Calculated properties

compound	space group	case	theory	remark	result
Ta4N5	I4/m	rhodium replacing nitrogen, lowest-energy inequivalent site	r²SCAN	-	Bader charge on Rh -0.75 e; magnetic moment on the Rh atom 0 μ_B; V_rel 6.6 Å³; d_min(Rh-N) 2.44 Å; d_min(Rh-Ta) 2.52 Å
surplus Rh atom in BPSG with three B and two P atoms per 14 Si atoms	-	q = +1, average of the lowest-energy sites of the cells	r²SCAN	the glass is a bond-switching model	Bader charge of Rh 0.77 e; total magnetization 2 μ_B